First-principles data

Q: What does PBEsol+DMFT give for the (101) facet of HfMnAu4 [P4/mmm] (9.6 Å thick film)?
A: The largest persistent d-electron local moment in the paramagnet is 3.918 Bohr magnetons and the largest equal-time local magnetic moment of any d shell is 3.992 Bohr magnetons.

Q: What does r2SCAN give for Pt4Cu [I4/m]?
A: The DOS within ~0.2 eV of EF is 1.175 states/eV per atom.

Q: What does PBEsol give for ScTiN [Pnma]?
A: The mean atomic volume is 13.9 Å3/atom.

Task: estimate the HSE06+D3 result for an atomically thin sheet of gamma-H4NBr [P4/nmm] (2-layer stack).
Answer: VBM depth below vacuum 7.99 eV